ωB97M-V/SMD//B3LYP-D4 run on the transition state in the aqueous cleavage of the Hf-O bond of Hf(OH)3-OHf(OH)3 (a cluster model of HfO2) by acid hydrolysis with H3O⁺, 3 further explicit waters, etchant at 1 mol/L, hydrolysis; at this point: Hf-O breaks finished: WBI of the Hf–O bond to the leaving group = 0.07, IAO charge on the central Hf atom = 1.80 e, IAO charge on the leaving O = -0.81 e